When Fe<sub>3</sub>Co<sub>2</sub>Ni<sub>7</sub> in P-4m2, No. 115 (+1.2% biaxial strain in the (001) plane) is calculated with SevenNet-0 (machine-learned potential), the energy relative to the unstrained cell is 1.479 meV/atom and the mean in-plane stress, positive in tension is 1.757 GPa.
We ran GGA-PBEsol on SrFeCO2 in P4/mmm (+2.4% biaxial strain in the (100) plane) (remark: doubtful) and found that its energy relative to the unstrained cell is 10.68 meV/atom.
When Cd<sub>2</sub>SeTe in P3m1, No. 156 (+1.6% biaxial strain in the (0001) plane, other dimensions held) is calculated with PBE+D3, the energy relative to the unstrained cell is 4.722 meV/atom and the mean in-plane stress, positive in tension is 1.425 GPa.
When GaAlSb<sub>2</sub> in P-4m2, No. 115 (-1% biaxial strain in the (001) plane) is calculated with GGA-PBE, the energy relative to the unstrained cell is 1.569 meV/atom and the mean in-plane stress, positive in tension is -0.815 GPa.
When titanium dioxide(B) in C2/m, No. 12 (-2% uniaxial strain along [010]) is calculated with PET-OMAD-S (machine-learned potential), the energy relative to the unstrained cell is 3.515 meV/atom and the uniaxial stress, positive in tension is -4.726 GPa.
When LiAg<sub>7</sub> in Fm-3m, No. 225 (-1.6% uniaxial strain along [110]) is calculated with PET-OMAD-S (machine-learned potential), the energy relative to the unstrained cell is 1.524 meV/atom and the uniaxial stress, positive in tension is -1.926 GPa.
When SnGeTe<sub>2</sub> in R-3m, No. 166 (+1.6% biaxial strain in the (0001) plane) is calculated with GGA-PBEsol, the energy relative to the unstrained cell is 3.500 meV/atom and the mean in-plane stress, positive in tension is 1.278 GPa.
When an isolated sheet of tungsten disulfide (+3% biaxial strain in its plane) is calculated with GGA-PBEsol, the energy relative to the unstrained cell is 27.62 meV/atom and the mean in-plane stress, positive in tension is 4.972 N/m.
When an isolated sheet of GeSSe (-3% biaxial strain in its plane) is calculated with GGA-PBE (remark: doubtful), the energy relative to the unstrained cell is 21.01 meV/atom.
When an isolated sheet of CdZnF<sub>4</sub> (+2.4% uniaxial strain along a shortest lattice vector) is calculated with GGA-PBEsol, the energy relative to the unstrained cell is 1.980 meV/atom and the uniaxial stress, positive in tension is 0.937 N/m.
When a sheet of TlI (+1.5% biaxial strain in its plane) is calculated with MACE-MPA-0 (machine-learned potential), the energy relative to the unstrained cell is 2.189 meV/atom and the mean in-plane stress, positive in tension is 0.354 N/m.
We ran PET-OMAD-S (machine-learned potential) on nitratine (sodium nitrate) (+1.5% biaxial strain in the (0001) plane, other dimensions held) and found that its energy relative to the unstrained cell is 1.310 meV/atom and its mean in-plane stress, positive in tension is 1.074 GPa.
When Bi2Te3 in R-3m (+1.6% biaxial strain in the (0001) plane) is calculated with DFT-LDA, the energy relative to the unstrained cell is 3.554 meV/atom and the mean in-plane stress, positive in tension is 1.055 GPa.
We ran SevenNet-0 (machine-learned potential) on Pt<sub>7</sub>NiGe<sub>2</sub>Si<sub>6</sub> in Pm, No. 6 (-1.6% uniaxial strain along [100]) and found that its energy relative to the unstrained cell is 1.078 meV/atom and its uniaxial stress, positive in tension is -1.411 GPa.
We ran PET-OMat-S (machine-learned potential) on Ge<sub>3</sub>Si<sub>3</sub>N<sub>8</sub> in C2, No. 5 (+3.6% uniaxial strain along [100], other dimensions held) and found that its energy relative to the unstrained cell is 17.34 meV/atom and its uniaxial stress, positive in tension is 14.08 GPa.
When a sheet of GeSnS2Se2 (-1.2% biaxial strain in its plane) is calculated with PBE+D3(BJ), the energy relative to the unstrained cell is 3.383 meV/atom and the mean in-plane stress, positive in tension is -1.202 N/m.
When Ta2Nb2WC5 in R-3m (+2% biaxial strain in the (0001) plane) is calculated with PET-MAD-S 1.6 (machine-learned potential), the energy relative to the unstrained cell is 10.02 meV/atom and the mean in-plane stress, positive in tension is 7.295 GPa.
We ran PET-OMAD-S (machine-learned potential) on PbSi3CGe3 in Pmm2 (+1% biaxial strain in the (100) plane) and found that its energy relative to the unstrained cell is 1.303 meV/atom and its mean in-plane stress, positive in tension is 1.051 GPa.
When Sr<sub>6</sub>Ru<sub>2</sub>ZnO<sub>12</sub> in C2/m, No. 12 (+1.5% biaxial strain in the (001) plane) is calculated with PET-OMat-S (machine-learned potential), the energy relative to the unstrained cell is 2.795 meV/atom and the mean in-plane stress, positive in tension is 2.067 GPa.
We ran r²SCAN+D4 on S in P3121 (+0.75% biaxial strain in the (0001) plane) and found that its energy relative to the unstrained cell is 0.056 meV/atom and its mean in-plane stress, positive in tension is 0.127 GPa.
When GaAlNP in Pmm2, No. 25 (+1% uniaxial strain along [100]) is calculated with DFT-LDA (remark: doubtful: it includes the strain energy of another functional's geometry), the energy relative to the unstrained cell is 3.781 meV/atom.
When SnGe<sub>5</sub>N<sub>8</sub> in Pm, No. 6 (-1.2% biaxial strain in the (001) plane) is calculated with r²SCAN, the energy relative to the unstrained cell is 3.968 meV/atom and the mean in-plane stress, positive in tension is -3.650 GPa.
When BiSbSTe2 in Cm (+1.6% biaxial strain in the (100) plane, other dimensions held) is calculated with PET-OMat-S+D3(BJ) (machine-learned potential), the energy relative to the unstrained cell is 4.160 meV/atom and the mean in-plane stress, positive in tension is 1.340 GPa.
When Fe<sub>2</sub>GaSb in P2<sub>1</sub>, No. 4 (-2.4% biaxial strain in the (001) plane) is calculated with SevenNet-0 (machine-learned potential), the energy relative to the unstrained cell is 7.663 meV/atom and the mean in-plane stress, positive in tension is -3.816 GPa.